DFT results

1. CrTiSe4 [P2/m]: r2SCAN + SOC orbital moments (spins along b, Cr) -0.002 μB, orbital moments (spins along b, Ti) 0.003 μB, orbital moments (spins along [1 0 0.87], Cr) -0.003 μB, orbital moments (spins along [1 0 0.87], Ti) 0.002 μB
2. c-silicon, substitutional strontium impurity (SrSi): r2SCAN with HSE06 band edges transition level above valence band (0/-1) 0.70 eV, transition level below conduction band (0/-1) 0.45 eV
3. Zr2CuGe4 [Cmcm]: r2SCAN + SOC (remark: The undoped crystal's own electrons and holes change the coefficient by 10 μV/K or more up to 10²¹ per cm³ at 300 K, up to 10²¹ at 600 K and up to 10²¹ at 900 K, and the second set's often at heavier doping and lower temperature too. Those values hang on the overlap, and on giving electrons and holes the same relaxation time) undoped Seebeck coefficient (600 K) 9 μV/K, undoped Seebeck coefficient (900 K) 12 μV/K
4. K7SrGd2B15O30 [R32]: r2SCAN + SOC magnetic anisotropy constant -0.020 MJ/m³, magnetic anisotropy energy -0.048 meV per magnetic atom
5. ZnPt3O6 [Cmmm], fluorine substituting for oxygen (FO), site 4j at 0 0.15 0.5: HSE06 (remark: further charges may be stable) transition level above valence band (+1/0) 0.46 eV, transition level below conduction band (+1/0) 0.77 eV, transition level above valence band (0/-1) 0.66 eV, transition level below conduction band (0/-1) 0.57 eV
6. La4SbN2 [Cmcm]: r2SCAN plasma frequency 1.69 eV, rms Fermi velocity 2.43 ×10⁵ m/s, resistivity times mean free path 44.0 ×10⁻¹⁶ Ω m², lowest plasma frequency 1.39 eV, highest plasma frequency 2.15 eV, resistivity times mean free path along best axis 30.2 ×10⁻¹⁶ Ω m²
7. Cr2IrN [R3m], Mössbauer hyperfine parameters of 193Ir: r2SCAN quadrupole splitting (Ir) -0.97 mm/s, field gradient Vzz (Ir) -6.18 ×10²¹ V/m², field gradient's asymmetry (Ir) 0.33
8. MgGaF6 [Fm-3m]: HSE06 computed band gap 0.24 eV
9. Ba2YScS5 [Cmc21], electrons in the conduction band: HSE06 + SOC Seebeck coefficient at 600 K (doping 1e+21 per cm³) -40 μV/K
10. Sr4AuBi2Sb2 [C2/m]: r2SCAN+rVV10 field gradient Vzz (Au) -59.5 ×10²¹ V/m², field gradient's asymmetry (Au) 0.18
11. FeMo2O8(O2) [P-1]: r2SCAN+rVV10 energy above hull 154 meV/atom, cohesive energy 4.98 eV/atom, density 3.89 g/cm³
12. CaZr4(PO4)6 [R-3], at 300 K: r2SCAN lattice thermal conductivity in 100 nm grains 1.4 W/(m K), heat capacity weighted anharmonic linewidth percent of frequency 3.2